First-principles data

GGA-PBEsol gives a single Cu adatom on Pt(111) under 1.5% of biaxial compression (remark: the same calculation in r2SCAN+rVV10 missed its lab check on metal adatoms) an E_ads (vs. isolated atom, negative = bound) of -3.531 eV.
HSE06 on r2SCAN geometries predicts that a Ga atom (bonded to 4 O at 1.81 to 1.89 Å) in amorphous oxide of In and Ga in the atomic ratio 1:2 (defect-free, melt-quenched sample 4) (remark: such values missed their lab check; a learned potential made the glass) has a ⁷¹Ga C_Q of -12.7 MHz.
ωB97M-V/SMD//B3LYP-D4 gives the transition state in the aqueous cleavage of the Ge-Si bond of GeH(SiH3)2-SiH3 (a cluster model of SiGe) by water (helped by H3PO4) (3 further explicit waters, etchant at 1 mol/L, direct path with no adduct; at this point: Ge-O forms, Ge-Si breaks and 2 H transfers) a WBI of the Ge–Si bond to the leaving group of 0.14, a charge of the central Ge in Knizia's intrinsic atomic orbital scheme of 0.37 e, a q_IAO(leaving Si) of -0.04 e and a forming-bond Ge–O Wiberg index of 0.50.
PW6B95-D3(BJ)//ωB97X-D3(BJ) predicts that the abstraction Ta(CH3)3Cl2(g) + OH(g) → Ta(CH2)(CH3)2Cl2(g) + H2O(g) (remark: the same calculation in ωB97M-V missed its lab check on activation energies) has a ΔH‡(298 K) relative to separated reactants on the doublet surface of -33.6 kJ/mol.
PBEsol on HSE06 geometries gives Mo on Al's site in α-Al2O3 (R-3c) (charge 0, spin 3/2, about C3 symmetry, nucleus: O with 3 Al at 1.84 to 2.02 Å and 1 Mo at 2.08 Å, 2.08 Å from the atom with the most spin, mean of 3 alike) an isotropic part of the ¹⁷O hyperfine tensor of -0.35 MHz, an anisotropic ¹⁷O hyperfine coupling constant b (A∥ = a + 2b) of 1.58 MHz, an oxygen-17 quadrupole coupling constant (QCC) of 2.28 MHz and a Voronoi spin population of the atom of 0.077 electrons.
PBEsol ΔSCF on HSE06 geometries predicts that an In atom (bonded to 5 O at 2.06 to 2.19 Å; 3.3 Å from the defect's centre; 1.3 Å into the amorphous In2O3 from the interface) at an O vacancy with 2 La in place of 2 Hf beside it (charge 0; 1.6 Å into the amorphous HfO2 from the interface) in a stack of HfO2 on In2O3 (both amorphous) (remark: atoms' shifts narrowly missed their lab check; one small model of the interface; includes a wider rearrangement of the stack) has an In 3d CLS vs. the same atom with the defect absent of 0.26 eV, an initial-state component of the In 3d CLS vs. the same atom in the defect-free cell of 0.29 eV and a screening part of the defect-induced In 3d core-level shift (same atom, with vs. without the defect) of -0.03 eV.
r2SCAN on HSE06 geometries predicts that the (B_N–Al_B) defect complex in h-BN (P63/mmc, No. 194) (at the measured lattice, charge +3, spin 1/2, about Cs symmetry, nucleus: Al with 3 N at 1.98 to 1.99 Å and 1 B at 2.13 Å, part of the defect, 2.13 Å from the atom with the most spin) (remark: the isotropic part lacks core polarization) has an isotropic ²⁷Al HFCC of 180 MHz and a ²⁷Al anisotropic hyperfine constant b (A∥ = a + 2b) of 6.24 MHz.
r²SCAN gives an O atom (bonded to 3 Ga at 1.82 to 1.91 Å) in amorphous oxide of Ga and Zn in the atomic ratio 5:1 (defect-free, melt-quenched sample 5) (remark: such values missed their lab check; a learned potential made the glass) a ¹⁷O quadrupolar coupling constant C_Q of 6.11 MHz and an asymmetry parameter η of the electric field gradient tensor of 0.23.
ωB97M-V with measured sublimation enthalpies predicts that the reaction Mo(PhMe)2(g) + 3 H2(g) → Mo(s) + PhMe(g) + 7/2 C2H4(g) (remark: this method missed its lab check) has a reaction enthalpy at 298 K of -0.69 eV.
HSE06 ΔSCF on r2SCAN+rVV10 geometries gives a C atom (bonded to 2 F, and to O of the surface) of intact adsorbed CF2 on (111) facet of MgO, hydroxylated to 13.1 bridging OH per nm² (coverage 1.09 × 10¹⁴ cm⁻²) (remark: its lab check passed, but had no case like this; at best metastable, as a reacted form is lower) an E_B(C 1s) (adsorbate-free surface E_vac = 0, calibrated to one experimental line) of 291.70 eV.
HSE gives W_C in cubic diamond (C) (overall spin moment 1 μB when the defect charge is -1, 0 μB when it is -2, metastable arrangement when it is -1) (remark: such barriers missed their lab check, and real ones can be far lower) a Marcus activation energy for electron capture by the defect in charge state -1 of 1.95 eV.
r2SCAN+rVV10 on rev-vdW-DF2 geometries predicts that an ordered monolayer of the carboxylic acid C12H24O3 (R-COOH → RCOO* + ½ H2, R = 11-hydroxyundecyl) on bare W(110) (remark: not checked against measurements; a small difference, which magnifies errors; at one density or more, a carboxylate has bent over, and binds through its carbon too) has an energy change per molecule added on taking the packing density from 4.04 to 4.72 per nm² (negative if energy is released) of -3.8 eV.
BEEF-vdW + harmonic transition-state theory on rescaled rev-vdW-DF2 geometries and vibrations gives F diffusion from a deeper to a shallower site at Al/Co-terminated CoAl(110) (F adlayer at 4.4 at./nm² (3 at./cell), only the most weakly held atom starting below the surface, from its energetically preferred site within a depth of 2.15 Å to its preferred surface site) (remark: not checked against measurements) a log₁₀(k/s⁻¹) at 200 °C of 12.9, a log₁₀(k/s⁻¹) at 300 °C of 12.9 and a log₁₀(k/s⁻¹) at 400 °C of 13.0.
PW6B95-D3(BJ)//ωB97X-D3(BJ) gives the gas-phase protolysis SnClI + HI → SnI2 + HCl (remark: the same calculation in ωB97M-V missed its lab check on activation energies) a ΔH‡(298 K) relative to separated reactants on the singlet surface of -16.2 kJ/mol.
HSE gives the (Si_Zr–F_O) defect complex in monoclinic ZrO2 (P21/c, No. 14) (charge 0, spin 1/2, on the O site with 4 Zr at a mean 2.21 Å, about C1 symmetry, nucleus: O with 1 Si at 1.66 Å and 2 Zr at 2.13 to 2.22 Å, 1.66 Å from the atom with the most spin) (remark: this charge is never the stable one) an oxygen-17 hyperfine interaction tensor eigenvalue closest to zero of -52.5 MHz, a ¹⁷O principal hyperfine coupling constant (middle by magnitude) of -54.0 MHz, a largest-magnitude principal value of the ¹⁷O hyperfine tensor of -79.3 MHz and a core correction A_1c to the ¹⁷O Fermi-contact hyperfine coupling of 5.49 MHz.
PBEsol on r2SCAN geometries gives Fe interstitial migration in Mo2N (I41/amd, No. 141) (remark: not checked against measurements; the host's order may not be its lowest; the perfect host can distort, which makes this less sure) a 3D migration barrier of 1.23 eV and a solution energy at the highest saddle point, relative to bulk Fe of 4.34 eV.
rev-vdW-DF2 with HSE06 band edges gives Ba_Ge in Ge4Se3S (P-1, No. 2) (ordered alloy, Wyckoff position 2i, coordination 1 S + 2 Se, d_avg = 2.53 Å, Δμ = 0 relative to the pure elements) (remark: not checked against measurements) a formation energy ΔE_f with the Fermi level at the center of the bandgap of -3.30 eV and a preferred defect charge q with the electron chemical potential at mid-gap of 0.00 e.
PBEsol on r2SCAN+rVV10 geometries gives (0001)-oriented wurtzite Al0.67Sc0.33N between shorted (110)-oriented molybdenum electrodes (8 cation planes thick, ordered alloy with zigzag chains of the rarer cation, bcc Mo strained to fit the film, single domain, with Ti in place of the metal of the electrode's first plane at its top interface) (remark: not checked against measurements; an interface reacted; an energy is sensitive to the k-mesh) a [E(P↑) − E(P↓)]/A of 0.83 J m-2.
r²SCAN predicts that NbAl3 (I4/mmm) (D022 structure, in shear on (110) along [1-10], other stresses relaxed) (remark: past the first instability in r2SCAN) has a strain along the plane normal under 19.2% shear of -0.4 %, a strain along the plane normal under 20.2% shear of -0.4 %, a strain along the plane normal under 21% shear of -0.5 %, a strain along the plane normal under 21.9% shear of -0.5 %, a strain along the plane normal under 22.8% shear of -0.7 % and a strain along the plane normal under 24.5% shear of -1.0 %.
r²SCAN gives a free-standing 0.75 nm thick (100) film of OsAl (Pm-3m) (5 atomic layers, both faces Al-terminated) (remark: not checked against measurements) an energy ΔE above the bulk crystal at T = 0 K with Al metal as the reservoir for atoms in excess of stoichiometry of 0.197 eV atom⁻¹ and a nominal-area surface energy γ (0 K, excess atoms at the chemical potential of bulk Al metal) of 0.88 J m-2.
binary-encounter-Bethe (BEB) theory on G0W0 levels//ωB97X-D3(BJ) gives gaseous HfBr3 (name: hafnium tribromide) (remark: not checked against measurements) a peak total electron-impact ionisation cross-section of 17.2 Å² and an electron energy at the ionization cross section maximum of 60 eV.
PBEsol ΔSCF on r2SCAN+rVV10 geometries gives a Si atom (in SiH2; bonded to 2 H, and to 3 Al of the surface) of the adsorbed product of the step SiH2Cl* → SiH2* + Cl* (earlier: SiH2Cl2 dissociates at its bond to Cl) on pristine Al(111) (coverage 0.91 × 10¹⁴ cm⁻²) (remark: its lab check passed, but had no case like this; the product may have lower forms) a Si 2p3/2 core-level binding energy (CLBE, Fermi-level reference, aligned to one measured peak) of 99.41 eV.
ωB97M-V with measured sublimation enthalpies predicts that the reaction Ru(hfac)2(CO)2(g) + 5/3 O3(g) → Ru(s) + 2 CF3CHO(g) + 3 CF2O(g) + CO2(g) + 4 CO(g) (hfac: hexafluoroacetylacetonate) (remark: this method missed its lab check) has a reaction enthalpy at 298 K of -10.00 eV.
CCSD(T)//ωB97X-D3(BJ) gives the insertion HfCl4(g) + SiHCl(g) → Hf(SiHCl2)Cl3(g) (remark: the same calculation in ωB97M-V missed its lab check on transition metals' reaction enthalpies; the bond is only partly broken in the product) an enthalpy change from reactants to products at 298 K of -82.4 kJ/mol.